First-principles data

* Ni6AgCu (space group C2/m): HSE06 hybrid DFT magnetization M 0.70 μB/atom
* Eu2SiN2O2 (space group P-3m1), at 2 GPa: HSE06 hybrid DFT magnetization M 1.71 μB/atom
* NiLaO2 (space group P4/mmm, no. 123): HSE06 hybrid DFT magnetization M 0.24 μB/atom
* K2H4CoSe2O10 (space group P-1, no. 2): GGA-PBEsol magnetization M 0.16 μB/atom
* GaFePdHf (space group I-4m2, no. 119): r2SCAN meta-GGA magnetization M 0.00 μB/atom
* GaV3O8 (space group Cm, no. 8), ferromagnetic order: GAM magnetization M 0.17 μB/atom
* Hf2VS2Se4 (space group P-3m1), -0.8% uniaxial strain along [0001]: GGA-PBEsol magnetization M 0.12 μB/atom
* CoBa2B2O6 (space group R-3m, no. 166), biaxially strained by +1.2% in the (0001) plane: optB88-vdW magnetization M 0.27 μB/atom